Simulation summary

r²SCAN predicts that Ag2 Al1 Ba1 Zn1 (Imm2) has a states at the Fermi level per eV per atom of its element (Ba 5d) of 0.55, a states at the Fermi level per eV per atom of its element (Ag 4d) of 0.054, a states at the Fermi level per eV per atom of its element (Zn 3d) of 0.009 and a states at the Fermi level per eV per atom of its element (Al 3p) of 1.03.
r²SCAN predicts that Ca3La2Pd4 (P21/c) has a states at the Fermi level per eV per atom of its element (Ca 3d) of 0.26, a states at the Fermi level per eV per atom of its element (La 5d) of 0.79, a states at the Fermi level per eV per atom of its element (La 4f) of 0.065 and a states at the Fermi level per eV per atom of its element (Pd 4d) of 0.079.
r²SCAN gives ZrCu8In3 (P3m1) a states at the Fermi level per eV per atom of its element (Zr 4d) of 1.09, a states at the Fermi level per eV per atom of its element (Cu 3d) of 0.086, a states at the Fermi level per eV per atom of its element (In 5s) of 0.079 and a states at the Fermi level per eV per atom of its element (In 5p) of 0.31.
r²SCAN gives Cr1 Mo1 Rh6 (P4/mmm) a states at the Fermi level per eV per atom of its element (Mo 4d) of 0.64, a states at the Fermi level per eV per atom of its element (Cr 3d) of 1.27 and a states at the Fermi level per eV per atom of its element (Rh 4d) of 0.69.